Computed values

- BaTiS4 (C2/c), +2% biaxial strain in the (100) plane: DFT-r2SCAN (remark: doubtful) CBM effective mass 2.84 m₀
- GeSe₂ (germanium(IV) selenide) (I4̄2d), at p = 8 GPa: mBJ CBM effective mass 0.38 m₀
- BaPbSn₂O₆ (Pmm2), (010)-plane biaxial strain: -4.5%, cell clamped out of plane: DFT-PBEsol CBM effective mass 0.28 m₀
- Cd₇Se₆Te (R3m): DFT-r2SCAN CBM effective mass 0.09 m₀
- C₈H₆I₂N₂ (Pca2₁): rVV10 (remark: doubtful) CBM effective mass 1.87 m₀
- Zr₂SnS₃Se₃ (P3m1): TASK CBM effective mass 0.52 m₀
- C₆H₆N₂O₂Te (P1̄), at p = 2 GPa: mBEEF (remark: doubtful) CBM effective mass 2.68 m₀
- InSnCrCl₆ (P3), shear strain of +3% between the [11̄00] and [112̄0] directions: rVV10 (remark: doubtful) CBM effective mass 1.74 m₀
- inverse spinel Mg2TiO4 (Imma), -1.5% biaxial strain in the (010) plane: DFT-PBEsol (remark: doubtful) CBM effective mass 1.52 m₀
- Ti₂SnZrS₈ (P3m1): rev-vdW-DF2 (remark: doubtful: the gap is so narrow that the bands may be inverted) CBM effective mass 0.74 m₀
- NiAg₂Mn₂O₆ (R3), at p = 2 GPa: DFT-PBEsol CBM effective mass 1.30 m₀
- SnMg2S3 (P3m1): HLE17 CBM effective mass 0.90 m₀
- In2C3N6 (C2/m): mTASK CBM effective mass 0.57 m₀
- C₂H₆Hg₂O₆S₂ (C2/c), at p = 6 GPa: HSEsol+SOC CBM effective mass 0.71 m₀
- BaNa₂HfSe₄ (I4̄2m): DFT-PBEsol CBM effective mass 2.23 m₀
- C₁₀H₆S₂ (P1̄), with the lattice vectors of C₁₀H₆Se₂: rVV10 CBM effective mass 1.70 m₀
- ordered Cs₁.₅Rb₀.₅O (P4̄m2): DFT-r2SCAN CBM effective mass 0.37 m₀
- ZnInGaSe₃Te (P1), -1.2% uniaxial deformation along [100]: PBEsol+D3(BJ) CBM effective mass 0.13 m₀
- Zr₂Pt₂GaBi (I4̄2d): r2SCAN+D3(BJ)-ATM CBM effective mass 0.84 m₀
- ZrS₃ (zirconium trisulphide) (P2₁/m), shear strain of +6.75% between the [001] and [010] directions: GFN1-xTB (tight binding) (remark: doubtful: it relaxed to a cell whose proportions differ from the given one's by over 8%) CBM effective mass 0.89 m₀
- ordered AlP₀.₄As₀.₆ (I4̄m2): DFT-PBEsol (remark: doubtful) CBM effective mass 0.32 m₀
- BiCl5 (P63/mmc): r2SCAN+D3(BJ) CBM effective mass 0.27 m₀
- C₂₂H₁₈B₂ (P2₁/c): vdW-DF2 (remark: doubtful) CBM effective mass 2.21 m₀
- C₂N₂O₆Se₂ (C2/c): r2SCAN+D3(BJ)-ATM CBM effective mass 0.90 m₀